First-principles data

When a neutral carbon monovacancy (next to 6 Ti) in Ti$_{2}$W$_{2}$C$_{3}$ (R3m) (28-atom supercell) is calculated with hybrid DFT (HSE06) (remark: doubtful: the average over energy may be far from the value at the Fermi level itself, and can even change the other way), the density of states within about 0.4 eV of the Fermi energy is 0.319 states/eV per atom. When FeC$_{6}$Sn$_{2}$N$_{6}$ (P$\bar{3}$) is calculated with HSE06+D3, the computed direct gap E$_{g}$,dir is 4.980 eV and the hole effective mass m$_{h}$* harmonically averaged over directions is 3.284 mₑ. We ran DFT (PBEsol) on InAl2As2Sb (Cm) (remark: doubtful: it relaxed to a cell whose proportions differ from the given one's by over 8%) and found that its compression modulus is 60 GPa. When a neutral yttrium antisite on the aluminum site in YPd$_{2}$Al (P6$_{3}$/mmc) (32-atom supercell) is calculated with LAK, the density of states within about 0.4 eV of the Fermi energy is 0.517 states/eV per atom. We ran hybrid DFT (HSE06) on a (110)-oriented surface of MnFeGa (I4mm) (slab thickness = 9.2 Å) and found that its net spin moment is 2.13 μB per atom. We ran PBEsol0 on a neutral silicon antisite on the tin site (site 2 of 3) in Sn$_{3}$Ge$_{2}$Si$_{3}$ (Pmm2) (32-atom supercell) (remark: doubtful) and found that its computed largest energy gap near the Fermi level is 0.467 eV and its computed energy separation between the highest filled and lowest empty states is 0.467 eV. When a neutral Ta vacancy (site 3 of 5) in Ta7NbC8 (P2/m) (32-atom cell, from the pure elements) is calculated with DFT (r2SCAN), the energy of formation is 4.23 eV. When a zirconium substitutional on scandium (14-fold site) in Mg$_{5}$Sc$_{3}$ (Cmmm) (substitution level 1/12) is calculated with TPSS, the density of states within about 0.4 eV of the Fermi energy is 0.857 states/eV per atom. When an iron substitutional on silicon in scheelite-type zirconium(IV) silicate (substitution level 1/8) is calculated with hybrid DFT (HSE06) (remark: doubtful), the computed largest energy gap near the Fermi level is 2.153 eV. Experiment gives undoped ZrSiO4 (body-centred tetragonal, I41/amd) a band gap of 6.5 eV (approximate experimental value). When a 2D form of W$_{2}$SeTe$_{3}$ is calculated with DFT (r2SCAN), the cell length a is 3.497 angstrom, the cell length b is 6.051 angstrom and the thickness between the outermost atoms is 3.671 angstrom. We ran hybrid DFT (HSE06) on a (110)-oriented surface of cubic barium calcium tungsten oxide (slab thickness = 5.9 Å) and found that its mean nearest-neighbour (NN) spacing is 2.089 angstrom, its slab thickness d between the centres of the outermost atoms is 5.059 angstrom and its shortest interatomic distance d$_{min}$ is 1.791 angstrom. We ran revTPSS on a (110) thin film of silver monobromide (AgBr) (≈14 Å thick, Ag → Rb substitution at the outermost Ag sites) and found that its E$_{vac}$ − E$_{VBM}$ is 1.86 eV.